First-principles data

Zr$_{2}$PdNi$_{3}$Al$_{2}$ (P3m1) was studied in PET-OMat-S (machine-learned potential), where its cell volume per atom equals 15.4 A^3/atom.
Zn$_{2}$SeTe (R3m) (R3m configuration, 12% heteroatomic pairs) was studied in PBEsol, where its cell volume per atom equals 25.1 A^3/atom.